monoclinic ordered Sn0.5Ge0.5Se0.625Te0.375 [Pm, No. 6] was studied in r2SCAN+rVV10, where its average interlayer distance d equals 11.64 Å.
A neutral missing C atom (VC) (site 3 of 6) in rhombohedral Al4Hf2ZrC6 [R3m, No. 160] (52-atom supercell, elemental reference states) was studied in PBEsol, where its E_f equals 0.87 eV.